Calculated properties

a free-standing (100) film of 8 cation layers cut from anatase (I41/amd) TiO2, 2×1 cell, with 4 × (O replaced by 2 F) on each face per 72 Å² cell | LDA on r2SCAN+rVV10 geometries (remark: not checked against measurements; these methods wrongly put other TiO2 phases below rutile) | energy relative to the bulk rutile (P42/mnm) phase and free HF and H2O at 0 K: -188.4 meV per cation | excess energy of the underlying bulk polymorph over bulk rutile (P42/mnm): -35.8 meV per cation